tetragonal SrLa2Bi9 (space group P4/mmm), germanium dopant on a bismuth site (Ge_{Bi}) (site 2 of 4), 1 in 18 by PBEsol → substitution energy 0.46 eV
cubic Y3Fe4Ga4 (space group I-43m) by PET-OMat-S (machine-learned potential) → shear modulus (Hill average) 36.10 GPa, Young's modulus (Hill average) 94.02 GPa, elastic constant C11 127.9 GPa, elastic constant C12 54.91 GPa, elastic constant C44 35.84 GPa, Poisson's ratio (Hill average) 0.302